Computed values

SiO2 (nitrided) on SiC (4H polytype, polar planes), O vacancy (charge 0; 5.4 Å into the amorphous SiO2 from the interface at the C face (000-1) of 4H-SiC; nearest its centre are Si at 1.4 Å, Si at 1.4 Å and O at 2.2 Å) in a stack
functional: PBEsol on HSE06 geometries
remark: atoms' shifts narrowly missed their lab check; one small model of the interface
mean initial-state Si 2p core-electron binding energy shift (ΔCEBE) induced by the defect on 2 atoms lying 1.4 Å from its centre: 0.08 eV
defect-induced initial-state O 1s core-level shift for one atom 2.2 Å from the defect center: 0.12 eV
defect-induced initial-state O 1s core-level shift for one atom 2.4 Å from the defect center: 0.12 eV
defect-induced initial-state O 1s core-level shift for one atom 2.5 Å from the defect center: 0.13 eV
mean initial-state O 1s core-electron binding energy shift (ΔCEBE) induced by the defect on 2 atoms lying 2.6 Å from its centre: -0.02 eV
defect-induced initial-state O 1s core-level shift for one atom 2.7 Å from the defect center: 0.04 eV

SiO2 layer on the (110) surface of silicon, Si vacancy (charge -1; spin moment 1 μB; 8.6 Å into the Si from the interface; nearest its centre are Si at 1.9 Å, Si at 2.0 Å and Si at 2.1 Å) in a stack
functional: PBEsol on HSE06 geometries
remark: atoms' shifts narrowly missed their lab check; one small model of the interface
change in Si 2p binding energy on introducing the defect (initial-state model, 4-atom average for the lower-valued of 2 kinds of site 3.8 Å from the defect centre): -0.34 eV
defect-induced Si 2p XPS binding energy shift in the initial-state approximation, averaged over the 3 atoms forming the higher-valued of 2 sets located 3.8 Å from the center of the defect: -0.29 eV
defect-induced initial-state Si 2p core-level shift for one atom 3.9 Å from the defect center: -0.36 eV
defect-induced initial-state Si 2p core-level shift for one atom 4.4 Å from the defect center: -0.25 eV